Computed values

With r²SCAN, we obtain for Hf2Pd3CuAl2 in P3m1 a free-carrier plasma frequency of 3.77 eV, a √⟨v_F²⟩ of 5.08 ×10⁵ m/s, a λ × ρ0 of 19.4 ×10⁻¹⁶ Ω m², a smallest intraband plasma frequency of 1.85 eV, a largest intraband plasma frequency of 4.42 eV and a ρλ along the most favorable axis of 14.6 ×10⁻¹⁶ Ω m².
Calculations on LaPdBi in P6_3mc with r2SCAN+rVV10 yield a free-carrier plasma frequency of 0.89 eV, a √⟨v_F²⟩ of 3.20 ×10⁵ m/s, a λ × ρ0 of 229 ×10⁻¹⁶ Ω m², a smallest intraband plasma frequency of 0.71 eV, a largest intraband plasma frequency of 0.97 eV and a ρλ along the most favorable axis of 215 ×10⁻¹⁶ Ω m².